First-principles data

compound, symmetry, functional, result
Ag4GeO4, "P-1, no. 2", r2SCAN meta-GGA, nearest-neighbour Ge–O distance 1.75 Å; nearest-neighbour Ag–O distance 2.16 Å
Mg3BiSb (magnesium bismuth antimonide), "P21/m, no. 11", r2SCAN+rVV10, electron density-of-states effective mass 0.50 m_0; 300 K effective density of conduction-band states NC 8.8e+18 cm^-3; energy separation to the next conduction band 0.43 eV; mh* 0.40 m_0; hole DOS effective mass 0.73 m_0; VB effective density of states at 300 K 1.5e+19 cm^-3